* Ca2TeH2 [I4/mmm]: PBEsol mean electron effective mass 0.41 electron masses
* rhombohedral AgGeP [R3m]: PBEsol mean electron effective mass 0.16 electron masses